DFT (r2SCAN) predicts that Sr5(PO4)3F (space group P63/m) has a B0 of 84 GPa.
r2SCAN+U predicts that Cu6MoO8 (space group Pm-3, #200) has a B0 of 167 GPa.
DFT (r2SCAN) predicts that HfZrIn2 (space group Cmmm) has a B0 of 104 GPa.
r2SCAN+U predicts that SrCaCrNbO6 (space group Pc, #7) has a B0 of 179 GPa.
r2SCAN+rVV10 gives DyBi (space group Fm-3m) a B0 of 62 GPa.
r2SCAN+rVV10 gives C2H6N8O3Pb (space group P2_1/c, #14) a B0 of 32 GPa.
DFT (r2SCAN) predicts that YNb2Ru5B2 (space group Cmmm) has a B0 of 244 GPa.
DFT (r2SCAN) predicts that Tb2Fe2Si2C (space group C2/m, #12) has a B0 of 108 GPa.
DFT (r2SCAN) predicts that CaScMg2Au4 (space group R-3m, #166) has a B0 of 76 GPa.
DFT (r2SCAN) predicts that Ca3YPt4 (space group I4/mmm, #139) has a B0 of 85 GPa.
DFT (r2SCAN) gives MgGeIrO6 (space group P-31c, #163) a B0 of 142 GPa.
DFT (r2SCAN) predicts that SrIr3Ga2 (space group P6/mmm, #191) has a B0 of 165 GPa.